Computed values

Q: What does LAK on r²SCAN geometries give for a Zn atom (bonded to 4 O; 2.97 Å from the defect) at an O vacancy holding two H (charge +2; as one H on metal and a hydroxyl; the missing O was bonded to 1 In, 1 Ga and 1 Zn; nearest metals Ga at 1.6 Å, Zn at 2.0 Å, Zn at 3.0 Å, In at 3.0 Å and In at 3.6 Å) in low-density amorphous structure of InGaZnO<sub>4</sub> at 5.24 grams per cubic centimetre (remark: such values missed their lab check; a learned potential made the glass)?
A: The ⁶⁷Zn quadrupolar coupling constant C_Q is 29.4 MHz.